SnRhLa (P-62m, hexagonal) was studied in r2SCAN meta-GGA, where its highest phonon energy ħω_max equals 24 meV.
Within HSE06+SOC, hole-type charge carriers in rock-salt CaO is found to have a (PF/τ)_max (300 K) of 18 ×10¹⁰ W/(m K² s), a (PF/τ)_max (600 K) of 52 ×10¹⁰ W/(m K² s) and a (PF/τ)_max (900 K) of 89 ×10¹⁰ W/(m K² s).
Within r2SCAN+SOC, hole-type charge carriers in Sn2TiBa3O9 (P-3m1, trigonal) is found to have a (PF/τ)_max (300 K) of 33 ×10¹⁰ W/(m K² s), a (PF/τ)_max (600 K) of 54 ×10¹⁰ W/(m K² s) and a (PF/τ)_max (900 K) of 64 ×10¹⁰ W/(m K² s).
Within HSE06 hybrid DFT, VSbO4 (I41md, tetragonal) is found to have a high-frequency dielectric constant ε∞ of 4.57, an index of refraction (n) of 2.14, a birefringence Δn of 0.097, a reflectivity below the band gap of 0.132 and a clamped-ion polarisability of 8.56 Å³ per formula unit.
Within r2SCAN meta-GGA, InCo2Sm (Pmma, orthorhombic) (remark: has imaginary modes) is found to have a lowest phonon frequency ω_min (imaginary shown as negative) of -89 cm⁻¹ and a maximum phonon frequency of 258 cm⁻¹.
1212-type Cu2YBa2TlO7 was studied in r2SCAN meta-GGA, where its per cent change in a-axis length for a unit-cell volume change of 1 per cent equals 0.24 and its relative change in cell parameter c (%) for a relative volume change of 1% equals 0.52.
CuBSeS (Cc) was studied in r2SCAN meta-GGA, where its F_vib(50 K) equals 55 meV atom⁻¹, its F_vib(100 K) equals 53 meV atom⁻¹, its F_vib(200 K) equals 41 meV atom⁻¹, its F_vib(298 K) equals 20 meV atom⁻¹, its F_vib(600 K) equals -81 meV atom⁻¹ and its F_vib(1000 K) equals -271 meV atom⁻¹.
rhombohedral DyOF was studied in r2SCAN meta-GGA, where its F_vib(50 K) equals 54 meV atom⁻¹, its F_vib(100 K) equals 52 meV atom⁻¹, its F_vib(200 K) equals 41 meV atom⁻¹, its F_vib(298 K) equals 22 meV atom⁻¹, its F_vib(600 K) equals -76 meV atom⁻¹ and its F_vib(1000 K) equals -262 meV atom⁻¹.